Calculated properties

Compound	System	Functional	Remark	Ti 4s weight in the hole orbital created by vertical ionization [%]	Ti 3d weight in the hole orbital created by vertical ionization [%]	Proportion of the orbital vacated on vertical ionisation lying outside the occupied shells of the free atoms [%]	RMS radius of the orbital vacated by vertical ionization [Å]
gaseous Ti(OH)	name: hydroxotitanium	ωB97M-V//ωB97X-D3(BJ)	a ground state's spin is unsure	79	12	7	1.9
gaseous TiF(NH2)	name: amidofluorotitanium	ωB97M-V//ωB97X-D3(BJ)	-	48	44	5	1.6